Calculated properties

With r2SCAN meta-GGA, we obtain for the barium palladium zinc silicide BaPdZn2Si (I4mm, no. 107) (under +4.5% shear between [110] and [001]) a wavenumber of the lowest-lying optical phonon at the Brillouin zone centre (negative if imaginary) of 78.29 cm-1.

With DFT (PBEsol), we obtain for the Ba-Sr-Sc compound Ba2SrSc (P4mm, no. 99) a wavenumber of the lowest-lying optical phonon at the Brillouin zone centre (negative if imaginary) of 47.67 cm-1.